Crystal, Space group, System, Theory, Enthalpy of solution of Tc [eV], Dissolution energy of technetium at saturation [eV], Tc impurity relaxation volume Ω_rel [Å^3]
V2B3, No. 63, Tc at infinite dilution, r2SCAN meta-GGA, -0.60, 0.03, 1.6
YHf2N3, No. 164, Tc at infinite dilution, r2SCAN meta-GGA, 2.01, 2.14, -3.1